Calculations on CaBeBCN [#127] with the study of doping limits (r2SCAN, against HSE06's band edges) yield an E_pin(p-type) − E_VBM of 1.35 eV and an n-type Fermi-level pinning position below the conduction band edge of -0.95 eV.